Formula & Symmetry & Case & Method & Remark & Computed minimum direct energy gap [eV] & expt. \\
\hline
MoO2 & - & sheet & HSE06@PBE & - & 2.464 & - \\
t-tellurium & - & biaxial ε$_{∥}$ = +3.6%, (0001) plane & PBE+D3(BJ) & doubtful: the gap is so narrow that the bands may be crossed or inverted & 0.272 & unstrained Te (P3121): band gap = 0.33 eV (bulk) \\
ordered Zr$_{0.75}$Ti$_{0.25}$S$_{2}$ & Pmm2 & - & r²SCAN & - & 1.380 & - \\
InB2AlP4 & Amm2 & +2% uniaxial strain along [001] & AM05 & - & 0.390 & - \\
TiSn3S3Se5 & P3m1 & - & HSE03 & - & 0.946 & - \\
Ba$_{2}$AlTaO$_{6}$ (barium aluminum tantalate) & P4/mmm & - & GGA-PBE & - & 1.364 & - \\
In$_{3}$Se$_{2}$S & Cm & - & PBE0@PBE & - & 1.590 & - \\
Sr$_{6}$N$_{2}$PSb & P4/mmm & lattice parameters set to Ca$_{6}$N$_{2}$PSb values & mBJ & - & 0.368 & - \\
tetragonal PbTiO3 & P4mm & +1% biaxial strain in the (110) plane & PBE0 & - & 4.623 & - \\
SrTi2PbO6 & P4/mmm & at 2 GPa & HSEsol & - & 3.329 & - \\
ordered Ge$_{0.5}$Si$_{0.5}$O$_{2}$ & Cmmm & - & HSE & - & 5.092 & - \\
SnGe2Si2 & R3m & at 1 GPa & r2SCANh & - & 0.550 & - \\